[DFT (r2SCAN)] (110) BaRu2O8 surface (No. 12), 4.7 Å thick: magnetic moment = 0.2 μ_B/atom